First-principles data

crystal, space group, system, method, remark, surface energy per unit area [J/m²]
B1 lanthanum monoselenide, -, "(110) slab, 4.3 Å film", DFT-PBE, doubtful: it includes the strain energy of another functional's geometry, 0.92
Ni3Ti-type TiPd₃, -, "(0001) slab, 11.3 Å film", MEAM (force field), -, 2.02
ZrTi2N2O, I4mm, "(110) surface, 6.6 Å film", DFT (r2SCAN), -, 1.32
tetragonal tin disulfide (SnS₂), "I4̄2d, #122", "(110) slab, 9.7 Å film", MS2, doubtful: it includes the strain energy of another functional's geometry, 0.60
TiHfCN, R3m, "(11-20) surface, 7.8 Å film", DFT-PBEsol, -, 3.35
trigonal ordered Cd₀.₅Mg₀.₅S, "P3m1, #156", "(112̄0) slab, 4.1 Å film", PET-OMAD-S (machine-learned potential), -, 0.43
hexagonal Bi1 Cu1, "P6₃/mmc, #194", "(112̄0) slab, 6.6 Å film", DFT (r2SCAN), -, 0.66
FePtNi2, P-6m2, "(11-20) surface, 5.3 Å film", SevenNet-l3i5 (machine-learned potential), -, 1.93